Crystal & Space group & System & Theory & Remark & Result \\
\hline
indium aluminum phosphide InAl3P4 & P-43m, No. 215 & potassium interstitial defect, ordered alloy & DFT (r2SCAN) & this charge state isn't settled & K–P nearest-neighbour bond length for charge -1 2.75 Å \\
gallium aluminum phosphide GaAl3P4 & P-43m, No. 215 & potassium dopant on a gallium site, ordered alloy & DFT (r2SCAN) & - & K–P nearest-neighbour bond length for charge +1 2.86 Å; off-center distance of the K dopant, charge state +1 0.61 Å; K–P nearest-neighbour bond length for charge 0 2.80 Å; off-center distance of the K dopant, charge state 0 0.62 Å; K–P nearest-neighbour bond length for charge -1 2.76 Å; off-center distance of the K dopant, charge state -1 0.45 Å \\